Computed values

## Hg1 Li2 O2 in I4/mmm, #139
r²SCAN+rVV10 results
density: 5.97 g/cm^3
energy relative to the most stable decomposition products: -106 meV/atom
atomization energy per atom: 3.43 eV atom⁻¹

## Br1 H1 I1 Rb1 in R3m, #160
at 0 K, r²SCAN+rVV10 results
maximum clamped Pockels coefficient r^S: 11.97 pm/V
largest n³r at constant strain: 60.9 pm/V
maximum clamped electro-optic figure of merit n³r/ε (ε along the field): 5.69 pm/V

## Y(NH₂)₃ (yttrium triamide) in R3c, #161
r2SCAN results
heat of formation: -0.7 eV atom⁻¹

## ilmenite cadmium metastannate in R3̄, #148
HISS results
calculated HISS band gap: 3.81 eV
calculated HISS minimum direct gap minus fundamental gap: 0.06 eV
lab value: band gap = 3.07 eV (ilmenite)